Crystal, Space group, Case, Theory, Remark, Result
tetragonal HfPd9Sn2, "P4/mmm, tetragonal", -, HISS, -, D(E) averaged from about 0.4 eV below to about 0.4 eV above EF 0.166 states/eV per atom
tetragonal SrLa2Sn2, "P4/mbm, tetragonal", -, HSEsol, -, D(E) averaged from about 0.4 eV below to about 0.4 eV above EF 0.528 states/eV per atom
tetragonal Hf5Zn3, "P4/mmm, tetragonal", "neutral Zn vacancy (8-fold site), cell size N_atoms = 32", r2SCAN, -, D(E) averaged from about 0.4 eV below to about 0.4 eV above EF 0.606 states/eV per atom
SnSb3, Pmm2, "As substituting for Sb (next to 2 Sb and 4 Sn), 1 in 24", PBEsol, -, D(E) averaged from about 0.4 eV below to about 0.4 eV above EF 0.475 states/eV per atom
hexagonal FeCo9, "P-6m2, hexagonal", "substitutional C impurity at the Co site (site 2 of 5), C doping level: 11.1%", r2SCAN, -, D(E) averaged from about 0.4 eV below to about 0.4 eV above EF 0.722 states/eV per atom; electron spin polarization in an energy window around EF -60.81 %; total magnetic moment per cell 15.37 μ_B; largest local spin magnetic moment μ_spin 2.875 μ_B
orthorhombic Pt2CoPdNi12, "Fmm2, orthorhombic", -, r2SCAN, -, D(E) averaged from about 0.4 eV below to about 0.4 eV above EF 1.254 states/eV per atom; electron spin polarization in an energy window around EF -76.80 %; largest local spin magnetic moment μ_spin 2.098 μ_B; mixing energy relative to PtCoNi6 and PtPdNi6 in the Pmm2 structure -4.558 meV per atom
B8 AlP, -, -, LDA, -, D(E) averaged from about 0.4 eV below to about 0.4 eV above EF 0.194 states/eV per atom
Sc5ZrP6, C2/m, -, MN12-L, doubtful, D(E) averaged from about 0.4 eV below to about 0.4 eV above EF 0.186 states/eV per atom
rhombohedral Y3Zr3TaN8, "R-3m, rhombohedral", -, optB88-vdW, -, D(E) averaged from about 0.4 eV below to about 0.4 eV above EF 0.161 states/eV per atom
TiAl2, P63/mmc, "neutral Ti vacancy, 36-atom cell", HSEsol, -, D(E) averaged from about 0.4 eV below to about 0.4 eV above EF 0.337 states/eV per atom
cubic BaYB12, "Fm-3m, cubic", "neutral B vacancy, cell size N_atoms = 56", HSE06, -, D(E) averaged from about 0.4 eV below to about 0.4 eV above EF 0.079 states/eV per atom
trigonal NbSnS2Se2, "P-3m1, trigonal", -, r2SCAN+rVV10, -, D(E) averaged from about 0.4 eV below to about 0.4 eV above EF 0.303 states/eV per atom
tetragonal AuAgIn, "I4mm, tetragonal", "neutral Ag vacancy, cell size N_atoms = 27", r2SCAN, -, D(E) averaged from about 0.4 eV below to about 0.4 eV above EF 0.322 states/eV per atom
orthorhombic TiOBr, "Pmmn, orthorhombic", "substitutional Se impurity at the Br site, sublattice concentration 1/8", r2SCAN, -, D(E) averaged from about 0.4 eV below to about 0.4 eV above EF 0.603 states/eV per atom
cubic YPdZn4, "F-43m, cubic", "substitutional Ta impurity at the Y site, sublattice concentration 1/4", vdW-DF-cx, -, D(E) averaged from about 0.4 eV below to about 0.4 eV above EF 0.443 states/eV per atom
rhombohedral Sc2Ni3Sn2, "R3m, rhombohedral", -, AM05, -, D(E) averaged from about 0.4 eV below to about 0.4 eV above EF 0.673 states/eV per atom